DFT results

formula; space group; functional; remark; result
monoclinic HfNb2TiN2 (hafnium niobium titanium nitride); Pm; SevenNet-l3i5 (machine-learned potential); without LO-TO splitting; highest zone-center phonon frequency 556 cm⁻¹
monoclinic intermetallic Ag2ScPd2; C2/m; r²SCAN-L; -; formation energy -0.43 eV per atom
Ga2AlB2N5; R3m; GGA-PBEsol; -; bulk modulus 234 GPa
trigonal GaGeSb; P-3m1; GGA-PBEsol; without LO-TO splitting; highest zone-center phonon frequency 243 cm⁻¹